compound & symmetry & functional & result \\
\hline
monoclinic Zr$_5$CS$_5$ & C2/m & r2SCAN & shear elastic modulus 69.2 GPa; modulus of elasticity 170 GPa; Poisson's ratio σ 0.23; calculated density 5.16 g cm⁻³; bulk modulus B 105 GPa; universal anisotropy 0.84 \\
TiSbS4 & C2/m & r²SCAN+rVV10 & Re(ε) at 633 nm 4.5; optical dielectric constant (imaginary part, 633 nm) 5.5 \\